With r2SCAN+SOC, we obtain for VW3 in Cmmm an average volume per atom of 15.3 Å³ per atom.
Calculations on rhombohedral ordered In0.6Ga0.4P0.8As0.2 in R3m (at 8 GPa) with MACE-MPA-0 (machine-learned potential) yield an average volume per atom of 22.6 Å³ per atom.
With TPSS, we obtain for rhombohedral Hf2ZrCN in R3m an average volume per atom of 14.7 Å³ per atom.
With PBE, we obtain for AlH3 in R-3c a conduction-band effective mass of 0.30 mₑ.